crystal	space group	functional	remark	heat of formation [eV/atom]
As5 Ga1 P2 Sb6	R3m, no. 160	SCAN+rVV10	doubtful: it includes the strain energy of another functional's geometry	0.21
In1 Mg1 Pd1 Ti1	P4mm, no. 99	r²SCAN	-	-0.42